Computed values

an O vacancy with added H and F near the interface of amorphous Al2O3 on amorphous SiO2, 0.6 Å into the amorphous Al2O3 from interface 1 / r²SCAN (remark: one site in one model; includes a wider rearrangement of the stack; the same calculation in HSE06 missed its lab check) / E(+2/0) − E_V, with E_V of amorphous Al2O3 2.02 eV
monoclinic HfO2 (P21/c), Zr-Ca pair (Zr_Hf–Ca_Hf), q = -1, S = 1/2, approximately C1 symmetry / HSE06 (remark: this charge is never the stable one) / sum of Ca atomic spin populations 0.01 electrons / sum of Hf atomic spin populations -0.03 electrons / sum of O atomic spin populations 1.01 electrons / sum of Zr atomic spin populations 0.00 electrons
Sn_2 on TiN(111):O, with O in all sites of the next N layer, most stable structure that is 3D or stands on the surface / r²SCAN+rVV10 (remark: the heaped form may be barely stable, or a saddle; an idealized termination) / minimum Sn-Sn interatomic distance in the cluster 2.80 angstrom / shortest interatomic distance to O in the surface 2.15 angstrom / net Bader charge of the cluster 1.39 e / Σm_Hirshfeld over the cluster atoms (spin only) 1.9 μ_B / cluster–support adhesion energy, E_adh (gas-phase cluster fixed in the adsorbed geometry as reference, positive for binding) 1.32 eV
second transition state in the aqueous cleavage of the Si-O bond of SiF3-OAl(OH)3⁻ (a cluster model of a silicate of Al) by water, 3 further explicit waters, in pure water, associative path; at this point: H transfer / ωB97M-V/SMD//B3LYP-D4 / Si-O Wiberg bond order (bond to the leaving group) 0.79 / intrinsic atomic orbital (IAO) charge on the Si center 2.00 e / charge of the departing O atom in the intrinsic atomic orbital basis -1.08 e
AlN(10-10) with each surface Al terminated by one F and each surface N by one H, etch step *Al + *NH + HF(g) + H2O(g) → *Al-F + *NH-H + H2O(g) (HF splitting its H-F bond over Al and NH, with H2O as the proton's relay), 0.93 nm² supercell / HSE06-D3(BJ)//r²SCAN+rVV10 / calculated gap between the highest occupied and lowest unoccupied levels of the thin slab before reaction, including surface states 6.05 eV / position of the slab's highest filled level prior to reaction, with the vacuum level set to zero -9.18 eV / lowest unoccupied level of the slab relative to the vacuum level before reaction -3.14 eV
InF3 (01-12), ligand transfer F* + Ga(NMe2)3 → NMe2* + GaF(NMe2)2, which hands NMe2 to a top In atom (originally bonded to 6 F), surface unit cell of 1.17 nm² / rev-vdW-DF2//r²SCAN+rVV10 (remark: r2SCAN+rVV10 missed its lab check on barriers; a higher saddle may lie on the way; a lower path may exist; its electronic state is in doubt; the saddle may be that of another motion) / activation energy of the reverse reaction, measured from an intermediate 0.86 eV
Co(CH3C(O)CC(CH3)O)(acac)* dissociation into Co(acac)* and CH3C(O)CC(CH3)O* on Co/Si-terminated CoSi2(110), acac: acetylacetonate / harmonic transition-state theory on r²SCAN+rVV10//rev-vdW-DF2 (remark: the same calculation in rev-vdW-DF2 missed its lab check on barriers; the barrier may be too low, as DFT didn't follow the whole path; the barrier may be far too high, as the path may not begin at the reactant's lowest pose) / log10(k_f/s⁻¹) at 200 °C 8.7 / log10(k_f/s⁻¹) at 300 °C 9.3 / log10(k_f/s⁻¹) at 400 °C 9.7
bare Si(100), with buckled dimers (p(2×2)), one impact of a neutral 25 eV Cl atom, incident along the normal, aimed at a point 0.1 Å from the highest Si atom, on a line that passes 0.10 Å from Si at the top and 1.82 Å from Si 1.4 Å below the top, slab at 0 K / RPBE on r²SCAN geometries (remark: not checked against measurements; the slab is thin for this impact; not converged with the k-mesh; one trajectory, not a mean) / lasting ΔE: relaxed slab with Cl and whatever it lost, at rest, minus pristine slab and free Cl 4.25 eV
reconstructed alpha-cristobalite SiO2(101) slab with NH2, 4.9 NH2 per nm² swapped for F, removal of one surface atom as SiF4(g), surface unit cell of 1.63 nm² / rev-vdW-DF2//r²SCAN+rVV10 (remark: not checked against measurements; a rebuilt layer, which a real surface needn't reach; an upper bound; the surface is metastable, as it has a lower form) / removal energy at the easiest site found, with any ligands taken from the surface 6.99 eV
the aqueous cleavage of the Ga-O bond of GaCl2(H2O)-OGa(OH)2(H2O) (a cluster model of Ga2O3) by HCl, 3 further explicit waters, etchant at 1 mol/L, its parts already together, a path on which the metal first binds the new group / ωB97M-V/SMD//B3LYP-D4 (remark: this method missed its lab check; the change with temperature is unreliable; the metal has fewer neighbors than in many solids, so may react far more easily than its film; the metal may hold too few waters; ωB97M-V's barriers on metals are below measured ones; forms with a further bridge, which can be much lower, were left out) / largest free energy barrier at 80 °C measured from the reactants or any preceding minimum 35.6 kJ mol⁻¹ / decadic logarithm of the Eyring–Polanyi rate per bond in s⁻¹ at 80 °C with the pre-formed etchant complex at 1 mol dm⁻³ 7.6
gaseous ScCl2(OSiMe3), name: dichloro(trimethylsiloxo)scandium / binary-encounter-Bethe (BEB) theory on G0W0 levels//ωB97X-D3(BJ) (remark: not checked against measurements) / total electron ionization cross section at 100 eV 23.8 Å² / total electron ionization cross section at 200 eV 18.6 Å² / total electron ionization cross section at 500 eV 10.8 Å² / total electron ionization cross section at 1000 eV 6.53 Å²
gaseous ZnH(NMe2), name: (dimethylamido)hydridozinc / binary-encounter-Bethe (BEB) theory on G0W0 levels//ωB97X-D3(BJ) (remark: not checked against measurements) / total electron ionization cross section at 8 eV 0.00612 Å² / total electron ionization cross section at 10 eV 0.367 Å² / total electron ionization cross section at 12 eV 0.810 Å² / total electron ionization cross section at 15 eV 1.96 Å² / total electron ionization cross section at 20 eV 4.40 Å² / total electron ionization cross section at 30 eV 7.99 Å²
amorphous InGaZnO4 cooled from the melt at 270 K/ps, H atom (of a hydroxyl; nearest O at 1.005 and 1.62 Å; its O has Zn at 2.04 Å (which has 4 O), In at 2.15 Å (5 O), In at 2.28 Å (4 O)) at interstitial H (charge -1; as a hydroxyl; nearest metals In at 2.4 Å, In at 2.6 Å, Zn at 2.6 Å, Zn at 2.8 Å and Ga at 2.9 Å) / r²SCAN (remark: such values missed their lab check, which had only other elements; a learned potential made the glass; it may ionize in a larger cell; metals trap two of the electrons, and in HSE06 such forms are almost never as stable as charge +1; includes a lasting rearrangement of the glass) / ²H NMR quadrupolar coupling parameter C_Q 0.182 MHz / electric-field-gradient (EFG) asymmetry η 0.08
C (Fd-3m), Al on C's site next to interstitial C, charge -2, spin 1/2, about Cs symmetry, nucleus: C with 4 C at 1.44 to 1.58 Å, 2.22 Å from the atom with the most spin, mean of 2 alike / DD-PBE0 on HSE06 geometries / isotropic ¹³C hyperfine coupling constant 68.4 MHz / dipolar ¹³C hyperfine coupling constant T (A∥ = a_iso + 2T) 5.27 MHz / spin density integrated over the atom's Voronoi cell 0.040 electrons
solid Zn(C8H14NO)2 (C8H14NO has SMILES CCCN=C(C)C=C(C)[O-]), molecular crystal, space group C2, 2 formula units per primitive cell / r²SCAN+rVV10//rev-vdW-DF2 (remark: the same calculation in rev-vdW-DF2 missed its lab check on differences between like compounds) / latent heat of sublimation at 298 K 145.5 kJ mol⁻¹
reactant complex of the gas-phase silylation Cu(iPr-amd) + SiHCl3 → Cu(SiCl3) + HiPr-amd, singlet; HiPr-amd: N,N'-diisopropylacetamidine, iPr-amd: N,N'-diisopropylacetamidinate / ωB97M-V//ωB97X-D3(BJ) (remark: not checked against measurements) / enthalpy at 298 K with respect to the infinitely separated reactants -82.1 kJ mol⁻¹
vacant O site near the interface between SiO2 and relaxed Si0.5Ge0.5(001), 3.1 Å deep in the a-SiO2 layer measured from interface 1, bonded to 2 Si / HSE06 (remark: one site in one model; one charge is only metastable; this method missed its lab check) / defect transition level (+1/0) above E_V of Si0.5Ge0.5 -2.61 eV / depth of the (+1/0) level below the Si0.5Ge0.5 conduction band minimum 3.54 eV / E(+1/0) − E_V, with E_V of amorphous SiO2 1.66 eV / energy from the +1/0 transition level up to the amorphous SiO2 CBM 5.82 eV
complex of one oxygen vacancy and 2 hydrogen atoms near the a-ZrO2/a-SiO2 interface, in the amorphous ZrO2, 0.3 Å away from interface 1 / TASK (remark: one site in one model; a metastable level in HSE06; the glass itself may hold the carrier; the passivant doesn't stay bonded at the defect; the defect moves or rebonds away from this site; a nearby site is lower; a lower state of another sort isn't counted; an unsure charge correction; the same calculation in HSE06 missed its lab check) / E(+4/+3) − E_V, with E_V of amorphous ZrO2 3.70 eV
the reaction MoCp2Cl2* + H* → MoCpCl2* + CpH* on Mo(110) / r²SCAN+rVV10//rev-vdW-DF2 (remark: the same calculation in rev-vdW-DF2 missed its lab check; the barrier may be far too high, as the path may not begin at the reactant's lowest pose; only an estimate, as no saddle converged; further bonds break past the saddle) / barrier height from the separately adsorbed reactants 0.97 eV
NbAl3 (I4/mmm), S trapped at a vacancy of Nb / r²SCAN+rVV10 on rescaled r²SCAN geometries (remark: not checked against measurements) / base-10 logarithm of the number of vacancies per host atom needed to bind half of the sulfur atoms at 100 °C -58.6 / base-10 logarithm of the number of vacancies per host atom needed to bind half of the sulfur atoms at 400 °C -32.8 / base-10 logarithm of the number of vacancies per host atom needed to bind half of the sulfur atoms at 800 °C -20.9
alpha-Al2O3, Ni on the Al site (Ni_Al), charge -2, spin 1/2, about C1 symmetry, nucleus: O with 3 Al at 1.77 to 1.87 Å and 1 Ni at 2.00 Å, 2.0 Å from the atom with the most spin / DD-PBE0 on HSE06 geometries / ¹⁷O A_iso -6.07 MHz / electron–nuclear dipolar coupling constant T for ¹⁷O (A∥ = A_iso + 2T) -2.05 MHz / ¹⁷O quadrupole coupling constant 2.22 MHz / spin density integrated over the atom's Voronoi cell 0.003 electrons
SiI adsorbed on Si-terminated TaSi2(10-12) precovered with 15.7 Si per nm², 1.53 nm² cell / rev-vdW-DF2 (remark: this method missed its lab check on clean surfaces; the surface itself rearranges; the layer rearranges into a lower form than its reference; the layer is metastable) / ΔE_f (vs. SiH4(g), HI(g), H2(g)) -1.37 eV / shift in adsorption energy vs. the clean surface (positive if weaker) 0.32 eV
α-Ga2O3 (R-3c) with In on 6.25% of the Ga sites (2.6×10²¹ cm⁻³), periodic array of neutral dopants, at the undoped r2SCAN lattice, no spin-orbit coupling / r²SCAN (remark: not checked against measurements) / ratio of free-carrier concentration in the host bands to dopant concentration 0.00
amorphous In-Ga oxide (In:Ga = 1:2), 12 non-hydroxyl O atoms (those within 4 Å of the defect) at interstitial H (charge -1; as a hydroxyl; nearest metals Ga at 2.4 Å, Ga at 2.4 Å, Ga at 2.5 Å, Ga at 2.7 Å and In at 2.9 Å) / r²SCAN (remark: not checked against measurements; a learned potential made the glass; metals trap two of the electrons, and in HSE06 such forms are almost never as stable as charge +1; includes a lasting rearrangement of the glass; without the cell's charged background, about 0.2 eV higher per unit of positive charge) / average O 1s XPS binding-energy shift (initial-state approximation, referenced to the same atoms without the defect) 0.07 eV
amorphous gallium-zinc oxide (5:1 Ga:Zn), O atom (neighbours Ga at 1.84 Å (which has 4 O), Ga at 1.90 Å (5 O), Ga at 1.94 Å (4 O); 1.95 Å from the defect) at an O vacancy with one H 4.0 Å away (charge +1; as H on metal; the missing O was bonded to 3 Ga; the metals nearest to the vacant site are Ga at 1.7 Å, Ga at 2.1 Å, Ga at 2.4 Å, Ga at 3.0 Å and Ga at 3.4 Å) / LAK on r²SCAN geometries (remark: such values missed their lab check; a learned potential made the glass; includes a lasting rearrangement of the glass) / nuclear quadrupole coupling constant C_Q of ¹⁷O 3.82 MHz / electric-field-gradient (EFG) asymmetry η 0.70
zinc-blende GaP, Zr on the Ga site (Zr_Ga), net magnetization 1 μB (q = 0), 2 μB (q = -1) / HSE06 + one-dimensional multiphonon theory (remark: other routes probably dominate; such values missed their lab check badly, and real capture can be far faster) / direct nonradiative multiphonon electron capture cross section at room temperature, initial charge state 0 6.8e-17 cm² / direct nonradiative multiphonon electron capture cross section at T = 150 K, initial charge state 0 2.8e-17 cm² / direct nonradiative multiphonon electron capture cross section at T = 450 K, initial charge state 0 1.4e-16 cm² / direct multiphonon rate coefficient for electron capture at room temperature into the defect with initial charge q = 0 1.3e-09 cm³/s / E_σ for electron capture near 300 K, initial charge state q = 0 0.04 eV
HfF4 in amorphous form, ligand transfer F* + Sn(acac)2 → acac* + SnF(acac), which hands acac to a top Hf atom (originally bonded to 6 F), surface unit cell of 1.39 nm² / r²SCAN+rVV10 (remark: one site of one small amorphous model) / ZPVE correction to ΔE_rxn (separated products relative to separated reactants) 0.00 eV
a shorted capacitor of polar (Pca21) HfO2 (001) between IrAl(110) electrodes, 8 cation planes thick, CsCl-type IrAl strained to fit the film, abrupt single-domain model, polarization counted from cubic fluorite / PBEsol with a finer k-mesh on r²SCAN+rVV10 geometries (remark: the same calculation in r2SCAN+rVV10 missed its lab check; sensitive to the k-mesh; includes any change in the interface's bonding) / ΔΦ_B for electrons (P away from electrode − P toward electrode) -0.20 eV
ScAl (Pm-3m), Mn diffusion via vacancies, substituting for Al, as a complex with a vacant Al site / RPBE on r²SCAN geometries / magnetic moment of Mn in the lowest-energy state 3.01 μ_B
4H-SiC, Ti-F pair (Ti_Si–F_C), 4H polytype, charge -1, on the C site with 4 Si at 1.89 Å and the Si site with 4 C at 1.89 to 1.90 Å, atom: F with 1 Si at 1.60 Å and 1 Ti at 2.04 Å, part of the defect / PBEsol ΔSCF on r²SCAN geometries (remark: such values missed their lab check, which had only other elements) / F 1s binding energy minus that of fluorine substituting for carbon in charge state +1 -1.44 eV
TaI5* on Al-terminated Al3Ta(110) precovered by CH3CH(CH2)CH3* at 3.6 nm⁻², 1.4 nm² surface supercell / optB88-vdW//rev-vdW-DF2 (remark: the same calculation in rev-vdW-DF2 missed its lab check on clean surfaces; the layer rearranges into a higher form than its reference, and a lower one may exist; an adsorbed state may be short-lived; it binds differently on the clean surface) / shift in adsorption energy vs. the clean surface (positive if weaker) 1.79 eV
an O vacancy with added 2 H near the interface of amorphous La2O3 on amorphous HfO2, 0.5 Å into the amorphous HfO2 from interface 1 / r²SCAN (remark: one site in one model; a metastable level in HSE06; the glass itself may hold the carrier; includes a wider rearrangement of the stack; its depth differs with its charge; the same calculation in HSE06 missed its lab check) / E(+2/+1) − E_V, with E_V of amorphous La2O3 3.65 eV